Relaxed structures from a DFT study of interstitial K near the interface of HfO2/SiO2 on Si(001) (model 2)

They can include metastable forms and reference structures, such as a clean host or a free molecule. Learned potentials proposed many of the starting structures, and made any amorphous part.

A periodic cell (H4Hf33KO130Si122, net moment 1 μB), relaxed in r2SCAN:
290
Lattice="10.8885 0 0 0 10.8885 0 -0.2638 -0.329 39.0348" pbc="T T T"
O 2.749 8.048 0.215
O 7.949 7.963 0.158
O 2.691 2.533 0.317
Si 1.657 6.881 0.602
Si 9.027 9.135 0.576
Si 7.375 1.618 0.678
Si 8.984 3.419 0.739
Si 6.85 6.858 0.686
Si 3.843 9.163 0.749
Si 1.59 1.4 0.755
Si 3.754 3.677 0.808
Si 10.783 7.997 1.741
Si 5.474 2.499 1.869
Si 8.03 5.22 1.914
Si 10.786 2.506 1.96
Si 2.676 10.7 2.048
Si 8.104 10.73 2.041
Si 2.628 5.294 2.054
Si 5.373 8.008 2.075
Si 9.468 6.615 3.205
Si 4.101 1.179 3.32
Si 1.221 3.92 3.34
Si 6.702 3.897 3.33
Si 1.22 9.314 3.27
Si 9.527 1.127 3.391
Si 4.026 6.61 3.402
Si 6.705 9.408 3.399
Si 8.104 2.53 4.646
Si 2.672 2.556 4.623
Si 8.123 7.98 4.619
Si 5.367 5.237 4.721
Si 10.772 5.29 4.673
Si 2.606 7.986 4.651
Si 10.848 10.656 4.724
Si 5.358 10.729 4.761
Si 1.334 1.176 6.011
Si 9.432 3.902 6.029
Si 1.272 6.629 6.029
Si 6.754 6.627 6.012
Si 3.963 9.337 6.044
Si 6.751 1.206 6.056
Si 3.992 3.892 6.061
Si 9.452 9.316 6.052
Si 10.834 2.536 7.346
Si 5.386 2.553 7.404
Si 2.63 5.274 7.387
Si 8.085 5.268 7.385
Si 5.359 7.969 7.361
Si 10.817 7.97 7.402
Si 2.641 10.71 7.407
Si 8.09 10.704 7.387
Si 4.024 1.176 8.737
Si 9.464 1.19 8.725
Si 1.278 3.901 8.735
Si 9.446 6.615 8.749
Si 6.72 9.324 8.727
Si 6.738 3.927 8.774
Si 3.997 6.631 8.758
Si 1.275 9.342 8.764
Si 2.669 2.552 10.064
Si 8.146 2.578 10.104
Si 10.789 5.245 10.095
Si 5.357 5.277 10.124
Si 2.647 8.001 10.132
Si 8.083 7.973 10.094
Si 5.37 10.688 10.076
Si 10.765 10.681 10.095
Si 1.272 1.181 11.355
Si 6.77 1.165 11.373
Si 1.234 6.617 11.443
Si 4.017 3.888 11.471
Si 9.479 3.934 11.549
Si 6.737 6.633 11.484
Si 9.403 9.327 11.496
Si 4.026 9.37 11.495
Si 5.448 2.486 12.744
Si 0.028 2.517 12.798
Si 2.606 5.265 12.772
Si 10.745 7.937 12.846
Si 8.042 10.734 12.824
Si 2.592 10.766 12.751
Si 8.053 5.286 12.911
Si 5.429 8.031 12.854
Si 3.973 1.248 14.084
Si 9.498 1.175 14.104
Si 4.011 6.621 14.075
Si 1.263 9.353 14.086
Si 6.729 3.804 14.225
Si 1.374 3.853 14.226
Si 9.346 6.684 14.349
Si 6.67 9.48 14.313
Si 4.963 4.894 15.304
Si 2.819 8.164 15.347
Si 3.392 3.119 15.41
Si 10.534 4.924 15.376
Si 10.654 10.532 15.431
Si 8.379 2.65 15.524
Si 4.878 10.537 15.535
Si 8.286 8.461 15.686
O 9.427 3.844 15.91
O 3.876 9.29 15.911
O 9.531 9.471 16.03
H 0.418 0.281 16.61
O 2.111 7.447 16.635
H 5.266 5.244 16.724
O 0.404 5.35 16.742
O 8.047 1.884 16.938
O 5.055 0.389 16.999
O 3.794 2.713 16.991
O 7.57 8.318 17.189
Si 1.179 6.49 17.511
Si 4.646 1.684 17.896
O 0.035 7.413 18.195
Si 7.601 1.459 18.431
O 7.579 10.709 18.532
O 6.078 2.061 18.611
O 2.095 5.653 18.57
Si 7.575 9.097 18.61
O 3.881 7.448 19.117
O 3.586 1.501 19.151
O 4.165 9.972 19.444
O 6.327 8.535 19.526
O 8.869 8.579 19.469
O 8.635 2.042 19.554
Si 10.353 7.921 19.597
Si 3.048 6.2 19.73
Si 4.758 8.552 19.904
Si 3.634 0.355 20.253
O 4.144 5.168 20.281
O 0.564 8.804 20.327
O 9.989 6.604 20.549
O 10.474 3.801 20.601
Si 9.639 2.397 20.803
O 6.756 5.827 20.762
O 2.226 -0.1 20.979
O 10.717 1.147 20.997
O 2.013 6.594 20.951
Si 5.403 5.129 21.291
O 4.571 0.723 21.507
O 4.265 8.38 21.467
Hf 8.253 6.757 21.636
O 5.579 3.582 21.689
Hf 1.952 8.539 21.74
Hf 0.234 5.271 21.816
O 6.986 10.513 21.755
Si 1.004 0.566 21.931
O 8.783 2.45 22.197
O 9.11 8.685 22.262
Si 5.683 0.261 22.538
O 6.822 7.986 22.64
Si 7.698 9.387 22.692
O 0.674 10.048 22.724
O 9.155 5.487 22.767
O 5.071 5.771 22.813
O 1.63 1.632 22.93
O 0.563 7.389 23.007
O -0.025 3.797 23.123
O 2.046 5.048 23.155
O 6.069 1.53 23.491
Hf 5.391 3.574 23.623
Hf 4.918 7.747 23.619
O 2.916 8.225 23.556
O 5.38 10.02 23.701
Hf 9.093 3.354 23.921
Hf 10.369 8.888 24.044
Hf 1.611 3.225 24.139
O 8.106 10.063 24.11
O 3.68 2.819 24.331
O 7.183 4.02 24.298
Hf 1.956 6.588 24.486
O 8.951 7.749 25.005
Hf 6.669 0.401 25.242
O -0.138 2.439 25.224
O 3.817 6.558 25.191
O 8.253 1.885 25.279
O 6.146 7.525 25.291
O 0.653 5.26 25.394
O 0.064 10.285 25.439
O 0.658 7.863 25.656
O 5.21 4.365 25.892
O 9.095 4.509 25.936
Hf 9.966 6.367 26.143
O 5.83 1.945 26.206
O 2.041 3.355 26.164
Hf 9.795 0.859 26.29
Hf 3.911 2.718 26.434
Hf 7.17 3.605 26.41
Hf 7.495 8.574 26.451
O 5.702 10.027 26.455
O 8.201 10.507 26.571
Hf 5.168 6.29 26.752
Hf 0.217 3.737 27.032
O 3.305 0.919 27.213
Hf 1.196 9.462 27.157
O 3.079 8.761 27.294
O 6.851 5.246 27.545
O 8.956 7.579 27.506
O 9.715 2.351 27.693
O 0.04 0.073 27.901
O -0.176 5.583 27.897
O 6.255 7.775 27.857
Hf 4.497 10.113 28.138
O 3.817 6.144 28.245
O 7.247 2.817 28.331
O 3.836 3.417 28.351
O 1.099 2.726 28.538
O 0.749 8.082 28.527
O 6.449 10.105 29.103
Hf 2.819 1.753 29.159
Hf 2.726 7.644 29.245
O 2.351 10.256 29.203
Hf 9.918 7.148 29.306
O 4.628 0.865 29.389
Hf 10.471 1.403 29.445
Hf 7.155 4.52 29.529
O 8.598 0.744 29.648
Hf 6.601 1.285 29.568
O 4.416 8.601 29.659
O 8.862 5.466 29.768
Hf 6.372 8.119 29.894
Hf 4.092 4.697 30.001
O 5.888 6.021 30.004
O 8.509 8.414 30.11
O 5.655 3.197 30.281
O 1.407 1.27 30.525
O 2.677 5.982 30.51
O 2.897 3.195 30.842
O 10.484 10.425 30.806
O 10.444 2.872 31.05
O -0.174 6.48 31.024
O 1.876 8.235 31.07
Hf 1.613 10.2 31.169
Hf 8.509 10.297 31.245
O 7.834 3.841 31.402
O 6.999 1.131 31.514
Hf 9.691 4.75 31.585
O 6.737 9.221 31.687
Hf 1.343 2.73 32.03
O 3.389 10.462 32.015
O 4.934 4.726 32.163
Hf 6.167 2.899 32.316
Hf 1.546 6.553 32.253
O 0.793 4.605 32.485
O 5.372 7.425 32.59
O 1.121 0.721 32.918
O 4.767 1.618 33.012
Si 6.17 8.737 33.134
Si 4.734 6.013 33.157
O 8.831 10.357 33.23
Si 4.186 0.147 33.265
O 9.002 5.411 33.298
O 3.173 6.259 33.368
O 0.589 7.647 33.595
O 5.269 9.927 33.785
O 6.577 3.329 34.224
O 7.388 8.439 34.169
Si 1.649 0.923 34.43
O 1.574 2.619 34.381
O 5.618 5.797 34.487
O 3.161 0.369 34.565
Si 8.542 9.543 34.602
Si 9.257 5.179 34.865
O 10.182 3.831 35.015
Si 0.058 7.675 35.107
Si 6.419 4.597 35.202
O 9.909 8.926 35.233
Si 0.794 3.578 35.541
O 10.059 6.39 35.529
O 0.769 0.388 35.652
O 1.634 4.911 35.75
O 7.885 5.032 35.701
O 7.872 10.412 35.832
K 5.4 1.414 36.117
O 1.361 7.555 36.102
O 5.488 4.228 36.477
Si 1.939 6.17 36.76
O 0.744 2.657 36.863
O 3.561 6.146 36.931
Si 0.245 1.116 37.025
O 9.532 1.06 37.082
Si 8.376 -0.051 37.329
Si 4.689 5.155 37.57
O 7.117 0.676 38.094
O 1.145 5.874 38.147
O 9.002 9.612 38.176
O 0.873 0.432 38.327
H 9.086 3.469 38.379
O 3.961 4.022 38.432
O 5.779 6.011 38.381
H 4.211 9.442 38.574

A periodic cell (H4Hf33KO130Si122, charge +1), relaxed in r2SCAN:
290
Lattice="10.8885 0 0 0 10.8885 0 -0.2638 -0.329 39.0348" pbc="T T T"
O 7.948 7.964 0.166
O 2.743 8.054 0.224
O 2.684 2.539 0.328
Si 7.367 1.617 0.645
Si 1.652 6.88 0.578
Si 9.025 9.142 0.556
Si 1.582 1.4 0.733
Si 8.983 3.425 0.71
Si 6.844 6.855 0.665
Si 3.843 9.169 0.731
Si 3.75 3.688 0.786
Si 10.781 8 1.729
Si 5.465 2.506 1.854
Si 10.779 2.514 1.946
Si 8.032 5.22 1.9
Si 2.623 5.298 2.043
Si 2.672 10.704 2.035
Si 8.098 10.733 2.028
Si 5.37 8.01 2.062
Si 9.465 6.619 3.195
Si 4.092 1.183 3.307
Si 1.214 3.927 3.327
Si 6.701 3.901 3.317
Si 1.218 9.317 3.257
Si 9.522 1.131 3.377
Si 4.024 6.61 3.389
Si 6.697 9.414 3.386
Si 2.665 2.559 4.626
Si 8.114 7.986 4.619
Si 8.1 2.534 4.654
Si 5.365 5.235 4.719
Si 10.767 5.294 4.67
Si 2.605 7.988 4.653
Si 10.841 10.659 4.719
Si 5.35 10.734 4.756
Si 1.326 1.177 6.011
Si 9.43 3.91 6.031
Si 1.266 6.631 6.029
Si 6.747 6.629 6.011
Si 3.961 9.343 6.044
Si 6.743 1.206 6.058
Si 3.988 3.896 6.062
Si 9.446 9.322 6.051
Si 10.828 2.539 7.357
Si 5.38 2.556 7.415
Si 2.626 5.278 7.397
Si 8.08 5.272 7.394
Si 5.354 7.974 7.37
Si 10.81 7.974 7.41
Si 2.635 10.713 7.414
Si 8.084 10.707 7.398
Si 4.018 1.179 8.747
Si 9.458 1.193 8.736
Si 1.272 3.905 8.745
Si 6.714 9.329 8.739
Si 6.731 3.932 8.783
Si 3.993 6.635 8.767
Si 9.441 6.618 8.759
Si 1.268 9.347 8.773
Si 2.662 2.555 10.08
Si 8.138 2.582 10.12
Si 10.784 5.249 10.11
Si 5.354 5.283 10.138
Si 2.64 8.004 10.148
Si 8.077 7.977 10.112
Si 5.363 10.693 10.092
Si 10.76 10.685 10.109
Si 1.266 1.183 11.37
Si 6.763 1.169 11.389
Si 4.012 3.894 11.483
Si 1.228 6.619 11.459
Si 6.73 6.637 11.502
Si 9.398 9.332 11.511
Si 4.02 9.373 11.51
Si 9.472 3.939 11.563
Si 0.02 2.518 12.814
Si 5.441 2.493 12.763
Si 2.602 5.27 12.791
Si 8.036 10.739 12.842
Si 2.587 10.771 12.768
Si 8.048 5.292 12.931
Si 10.741 7.94 12.866
Si 5.422 8.036 12.875
Si 9.491 1.181 14.121
Si 3.965 1.254 14.1
Si 4.004 6.626 14.097
Si 1.259 9.36 14.102
Si 6.721 3.811 14.244
Si 1.365 3.856 14.239
Si 6.663 9.486 14.331
Si 9.34 6.691 14.369
Si 4.956 4.899 15.325
Si 3.383 3.123 15.433
Si 10.531 4.929 15.394
Si 2.808 8.169 15.372
Si 10.65 10.539 15.449
Si 8.37 2.655 15.545
Si 4.871 10.546 15.555
Si 8.277 8.467 15.707
O 9.417 3.853 15.915
O 3.87 9.294 15.916
O 9.528 9.474 16.032
H 0.415 0.289 16.625
O 2.088 7.46 16.648
H 5.258 5.248 16.744
O 0.423 5.341 16.743
O 8.037 1.886 16.946
O 5.043 0.403 17.008
O 3.784 2.719 17.004
O 7.557 8.325 17.195
Si 1.175 6.486 17.535
Si 4.636 1.693 17.919
O 0.013 7.384 18.211
Si 7.592 1.463 18.448
O 7.554 10.714 18.527
O 6.072 2.075 18.615
O 2.109 5.651 18.57
Si 7.568 9.102 18.624
O 3.869 7.465 19.117
O 3.576 1.506 19.165
O 4.181 9.987 19.447
O 6.324 8.528 19.529
O 8.88 8.611 19.452
O 8.634 2.041 19.556
Si 10.341 7.918 19.613
Si 3.054 6.207 19.738
Si 4.754 8.559 19.912
Si 3.629 0.356 20.266
O 4.162 5.183 20.275
O 0.568 8.795 20.321
O 10.461 3.815 20.591
O 9.965 6.61 20.57
Si 9.636 2.407 20.81
O 6.772 5.821 20.778
O 2.218 -0.105 20.976
O 10.718 1.161 21.003
O 2.01 6.588 20.953
Si 5.41 5.132 21.298
O 4.561 0.728 21.52
O 4.26 8.385 21.47
O 5.572 3.582 21.689
Hf 8.253 6.737 21.692
Hf 1.945 8.537 21.748
O 6.973 10.506 21.743
Hf 0.239 5.266 21.826
Si 1.002 0.566 21.935
O 8.77 2.461 22.195
O 9.105 8.677 22.252
Si 5.682 0.259 22.54
O 6.821 7.988 22.654
Si 7.699 9.39 22.683
O 0.663 10.045 22.719
O 9.175 5.469 22.812
O 5.073 5.775 22.816
O 1.644 1.616 22.936
O 0.558 7.389 23.007
O -0.011 3.762 23.097
O 2.042 5.048 23.156
O 6.078 1.528 23.487
Hf 5.395 3.564 23.623
Hf 4.915 7.745 23.628
O 2.912 8.225 23.561
O 5.385 10.021 23.707
Hf 9.103 3.359 23.922
Hf 10.36 8.893 24.048
Hf 1.618 3.218 24.136
O 8.126 10.08 24.088
O 3.683 2.809 24.328
O 7.186 4.018 24.296
Hf 1.95 6.588 24.49
O 8.94 7.753 25.004
Hf 6.677 0.398 25.238
O -0.133 2.441 25.222
O 3.812 6.553 25.192
O 8.256 1.885 25.278
O 6.142 7.518 25.296
O 0.639 5.258 25.382
O 0.07 10.287 25.436
O 0.65 7.863 25.656
O 5.21 4.358 25.887
O 9.092 4.505 25.939
Hf 9.956 6.366 26.138
O 5.832 1.938 26.202
O 2.045 3.365 26.159
Hf 9.797 0.858 26.284
Hf 3.91 2.709 26.429
Hf 7.17 3.6 26.407
Hf 7.485 8.57 26.461
O 5.708 10.022 26.455
O 8.206 10.499 26.56
Hf 5.162 6.28 26.751
Hf 0.219 3.739 27.026
O 3.299 0.909 27.203
Hf 1.197 9.462 27.156
O 3.079 8.75 27.293
O 6.848 5.241 27.544
O 8.947 7.572 27.508
O 9.714 2.351 27.688
O 0.037 0.071 27.898
O -0.175 5.586 27.891
O 6.242 7.768 27.861
Hf 4.498 10.102 28.133
O 3.812 6.131 28.245
O 7.246 2.812 28.33
O 3.836 3.405 28.347
O 1.099 2.724 28.531
O 0.747 8.082 28.527
Hf 2.814 1.742 29.148
O 6.451 10.095 29.103
Hf 2.724 7.633 29.24
O 2.347 10.255 29.194
Hf 9.918 7.142 29.299
O 4.627 0.857 29.378
Hf 10.466 1.405 29.433
Hf 7.154 4.515 29.524
O 8.595 0.737 29.641
Hf 6.597 1.278 29.559
O 4.409 8.595 29.66
O 8.863 5.457 29.763
Hf 6.363 8.107 29.895
Hf 4.088 4.687 29.993
O 5.882 6.011 30.004
O 8.502 8.403 30.109
O 5.653 3.191 30.278
O 1.397 1.265 30.514
O 2.674 5.972 30.511
O 2.896 3.183 30.837
O 10.48 10.411 30.8
O 10.44 2.875 31.038
O -0.178 6.476 31.023
O 1.879 8.229 31.069
Hf 1.606 10.194 31.154
Hf 8.506 10.283 31.225
O 7.829 3.842 31.405
O 6.992 1.127 31.505
Hf 9.686 4.747 31.581
O 6.73 9.216 31.687
Hf 1.337 2.726 32.015
O 3.386 10.473 31.998
O 4.928 4.715 32.165
Hf 1.545 6.546 32.244
Hf 6.167 2.892 32.303
O 0.788 4.599 32.487
O 5.367 7.415 32.587
O 1.11 0.719 32.908
O 4.781 1.606 33.038
Si 6.162 8.728 33.128
Si 4.726 6.004 33.154
O 8.83 10.35 33.219
Si 4.181 0.138 33.255
O 9 5.411 33.301
O 3.166 6.253 33.373
O 0.583 7.644 33.589
O 5.256 9.913 33.784
O 6.589 3.325 34.219
O 7.379 8.435 34.17
Si 1.644 0.915 34.415
O 1.574 2.611 34.379
O 5.611 5.792 34.488
O 3.149 0.352 34.556
Si 8.539 9.536 34.582
Si 9.257 5.177 34.863
O 10.178 3.827 35.023
Si 0.051 7.672 35.096
Si 6.424 4.594 35.189
O 9.898 8.92 35.236
Si 0.796 3.572 35.528
O 10.063 6.384 35.535
O 0.758 0.385 35.641
O 1.639 4.903 35.742
O 7.885 5.034 35.705
O 7.872 10.419 35.816
K 5.48 1.382 35.961
O 1.356 7.558 36.098
O 5.494 4.221 36.472
Si 1.938 6.17 36.734
O 0.747 2.657 36.861
O 3.56 6.155 36.922
Si 0.245 1.118 37.006
O 9.531 1.067 37.092
Si 8.377 -0.048 37.304
Si 4.688 5.156 37.541
O 7.115 0.677 38.079
O 1.151 5.872 38.133
O 8.994 9.616 38.166
O 0.87 0.431 38.315
H 9.076 3.473 38.35
O 3.953 4.037 38.422
O 5.773 6.013 38.369
H 4.209 9.445 38.556

A periodic cell (H4Hf33KO130Si122, charge +1), relaxed in HSE06:
290
Lattice="10.8885 0 0 0 10.8885 0 -0.2638 -0.329 39.0348" pbc="T T T"
O 7.962 7.956 0.198
O 2.742 8.056 0.272
O 2.704 2.539 0.364
Si 1.654 6.883 0.621
Si 9.033 9.134 0.586
Si 7.384 1.611 0.684
Si 6.852 6.852 0.687
Si 1.601 1.4 0.753
Si 8.992 3.418 0.752
Si 3.766 3.688 0.82
Si 3.848 9.165 0.764
Si 10.785 7.997 1.765
Si 5.479 2.501 1.884
Si 8.038 5.217 1.926
Si 10.794 2.506 1.971
Si 2.632 5.294 2.074
Si 5.379 8.004 2.086
Si 2.681 10.703 2.061
Si 8.109 10.724 2.058
Si 9.471 6.612 3.219
Si 4.104 1.178 3.329
Si 6.712 3.896 3.341
Si 1.226 9.316 3.281
Si 9.537 1.122 3.397
Si 1.224 3.919 3.35
Si 4.036 6.604 3.413
Si 6.705 9.406 3.409
Si 2.676 2.553 4.642
Si 8.122 7.979 4.637
Si 8.113 2.527 4.667
Si 5.374 5.227 4.739
Si 10.775 5.286 4.687
Si 2.615 7.983 4.668
Si 10.851 10.652 4.741
Si 5.359 10.727 4.773
Si 1.337 1.171 6.023
Si 9.44 3.901 6.043
Si 1.275 6.623 6.039
Si 6.757 6.621 6.024
Si 6.754 1.199 6.067
Si 3.997 3.888 6.075
Si 3.969 9.335 6.057
Si 9.455 9.314 6.064
Si -0.05 2.53 7.363
Si 5.391 2.547 7.421
Si 2.633 5.27 7.403
Si 8.088 5.263 7.402
Si 5.362 7.965 7.376
Si 10.819 7.964 7.417
Si 2.644 10.705 7.423
Si 8.092 10.699 7.404
Si 4.029 1.169 8.749
Si 9.467 1.184 8.736
Si 1.282 3.896 8.747
Si 6.722 9.319 8.74
Si 6.741 3.922 8.786
Si 4.001 6.625 8.768
Si 9.449 6.608 8.762
Si 1.277 9.337 8.775
Si 2.673 2.546 10.077
Si 8.149 2.572 10.117
Si 10.792 5.238 10.107
Si 5.36 5.272 10.134
Si 2.648 7.993 10.144
Si 8.085 7.967 10.108
Si 5.372 10.681 10.089
Si 10.766 10.675 10.104
Si 1.274 1.173 11.359
Si 6.773 1.157 11.378
Si 1.237 6.607 11.45
Si 4.022 3.883 11.479
Si 6.736 6.624 11.491
Si 9.406 9.322 11.503
Si 4.029 9.361 11.501
Si 9.482 3.927 11.557
Si 5.453 2.48 12.749
Si 2.593 10.758 12.75
Si 0.03 2.505 12.803
Si 2.609 5.257 12.779
Si 10.748 7.928 12.849
Si 8.043 10.728 12.831
Si 8.053 5.279 12.914
Si 5.429 8.02 12.861
Si 3.976 1.238 14.073
Si 9.499 1.169 14.107
Si 4.009 6.611 14.081
Si 1.266 9.347 14.08
Si 1.376 3.841 14.224
Si 6.734 3.796 14.225
Si 9.345 6.678 14.344
Si 6.67 9.468 14.31
Si 4.963 4.879 15.296
Si 3.394 3.103 15.402
Si 10.536 4.92 15.367
Si 2.812 8.157 15.351
Si 10.658 10.523 15.425
Si 8.382 2.646 15.529
Si 4.879 10.527 15.523
Si 8.287 8.451 15.684
O 9.424 3.848 15.888
O 3.877 9.281 15.882
O 9.539 9.453 15.995
H 0.419 0.267 16.606
O 2.087 7.457 16.628
H 5.264 5.227 16.714
O 0.424 5.345 16.711
O 8.057 1.88 16.932
O 5.059 0.384 16.972
O 3.8 2.696 16.97
O 7.575 8.314 17.175
Si 1.18 6.477 17.511
Si 4.65 1.67 17.883
O 0.021 7.368 18.199
Si 7.608 1.447 18.427
O 2.114 5.628 18.532
O 7.583 10.698 18.506
O 6.084 2.048 18.581
Si 7.572 9.089 18.603
O 3.588 1.477 19.123
O 3.898 7.406 19.068
O 4.122 9.94 19.387
O 8.641 2.019 19.544
O 6.309 8.542 19.495
O 8.863 8.566 19.451
Si 10.34 7.897 19.595
Si 3.062 6.17 19.701
Si 4.735 8.533 19.858
Si 3.624 0.323 20.219
O 4.157 5.143 20.254
O 0.554 8.782 20.305
O 10.464 3.782 20.58
O 9.969 6.595 20.554
Si 9.639 2.379 20.801
O 6.762 5.799 20.756
O 2.014 6.565 20.905
O 2.22 -0.115 20.951
O 10.722 1.136 20.997
Si 5.407 5.101 21.274
O 4.224 8.36 21.41
O 4.585 0.678 21.452
O 5.58 3.556 21.673
Hf 8.244 6.726 21.652
Hf 1.959 8.506 21.704
Hf 0.227 5.238 21.81
O 6.984 10.492 21.809
Si 1.009 0.54 21.919
O 8.774 2.427 22.183
O 9.072 8.682 22.308
Si 5.64 0.212 22.54
O 6.787 7.937 22.615
Si 7.64 9.336 22.739
O 0.684 10.014 22.7
O 9.159 5.45 22.76
O 5.061 5.734 22.793
O 1.64 1.588 22.929
O 0.564 7.346 22.975
O -0.029 3.747 23.094
O 2.023 5.014 23.135
O 5.994 1.48 23.504
O 2.894 8.174 23.515
Hf 5.381 3.574 23.604
Hf 4.897 7.735 23.614
O 5.284 9.949 23.649
Hf 9.088 3.331 23.91
Hf 10.405 8.836 24.018
Hf 1.594 3.189 24.126
O 7.939 9.943 24.212
O 3.669 2.844 24.332
O 7.174 3.986 24.281
Hf 1.957 6.551 24.466
O 8.967 7.705 24.96
O -0.155 2.418 25.21
O 3.808 6.565 25.188
Hf 6.636 0.427 25.267
O 8.242 1.867 25.268
O 6.131 7.531 25.268
O 0.644 5.235 25.38
O 0.017 10.241 25.43
O 0.663 7.829 25.617
O 5.213 4.404 25.873
O 9.083 4.493 25.913
Hf 9.968 6.347 26.127
O 5.814 1.991 26.209
O 2.018 3.331 26.151
Hf 9.784 0.843 26.293
Hf 3.913 2.792 26.42
Hf 7.162 3.623 26.402
Hf 7.536 8.593 26.363
O 5.663 10.068 26.453
O 8.181 10.53 26.595
Hf 5.173 6.333 26.755
Hf 0.2 3.719 27.019
Hf 1.164 9.421 27.148
O 3.068 8.838 27.235
O 3.33 1.023 27.287
O 6.838 5.257 27.54
O 8.989 7.609 27.462
O 9.721 2.329 27.688
O 6.319 7.806 27.803
O 0.06 0.071 27.888
O 10.668 5.552 27.879
Hf 4.46 10.18 28.133
O 7.241 2.837 28.328
O 3.849 3.555 28.333
O 3.832 6.252 28.264
O 1.089 2.758 28.548
O 0.744 8.014 28.488
O 6.448 10.171 29.082
Hf 2.884 1.945 29.178
O 2.311 10.054 29.228
Hf 9.916 7.136 29.285
Hf 2.717 7.762 29.282
Hf 10.507 1.402 29.441
O 4.594 0.888 29.452
Hf 7.155 4.537 29.519
Hf 6.594 1.307 29.576
O 4.466 8.65 29.623
O 8.606 0.794 29.686
O 8.857 5.476 29.778
Hf 6.418 8.185 29.815
Hf 4.123 4.84 30.004
O 5.923 6.079 29.991
O 8.55 8.468 30.073
O 5.638 3.252 30.273
O 1.494 1.285 30.494
O 2.708 6.084 30.542
O 2.891 3.318 30.828
O 10.498 10.501 30.823
O 10.48 2.876 31.043
O -0.174 6.463 31.013
O 1.813 8.257 31.121
Hf 1.622 10.22 31.179
Hf 8.524 10.328 31.25
O 7.831 3.843 31.391
O 6.969 1.157 31.522
Hf 9.692 4.743 31.583
O 6.773 9.192 31.681
Hf 1.368 2.76 32.015
O 3.388 10.423 32.05
O 4.959 4.807 32.158
Hf 6.145 2.939 32.296
Hf 1.532 6.558 32.267
O 0.781 4.608 32.498
O 5.3 7.501 32.693
O 1.158 0.776 32.922
O 4.693 1.679 32.94
Si 6.172 8.786 33.138
Si 4.19 0.191 33.245
Si 4.713 6.055 33.193
O 8.838 10.374 33.244
O 9.008 5.38 33.312
O 3.145 6.234 33.4
O 0.567 7.625 33.626
O 5.337 10.04 33.765
O 6.531 3.322 34.229
O 7.376 8.476 34.188
Si 1.682 0.961 34.435
O 1.592 2.647 34.413
O 5.6 5.8 34.515
O 3.192 0.409 34.572
Si 8.544 9.557 34.605
Si 9.249 5.166 34.877
O 10.183 3.831 35.057
Si 0.032 7.665 35.127
Si 6.399 4.59 35.202
O 9.896 8.926 35.252
Si 0.798 3.583 35.562
O 10.027 6.388 35.555
O 0.799 0.406 35.651
O 7.872 5.001 35.702
O 1.628 4.916 35.791
O 7.889 10.431 35.85
K 5.487 1.363 36.021
O 1.329 7.555 36.137
O 5.48 4.231 36.495
Si 1.926 6.179 36.779
O 0.752 2.661 36.888
Si 0.275 1.117 37.023
O 3.547 6.158 36.97
O 9.564 1.049 37.119
Si 8.399 -0.051 37.338
Si 4.687 5.164 37.571
O 7.145 0.681 38.117
O 1.144 5.884 38.178
O 9.003 9.61 38.2
O 0.906 0.437 38.331
H 9.079 3.459 38.389
O 5.778 6.019 38.392
O 3.977 4.043 38.465
H 4.21 9.435 38.585
